First-principles data

crystal & space group & system & functional & theoretical Kane energy E$_P$ of the lowest direct interband transition [eV] \\
\hline
Rb2GeF6 & P-3m1 & gap: HSE06, wavelength: 589, thickness: 500 & DFT-r2SCAN & 0.00 \\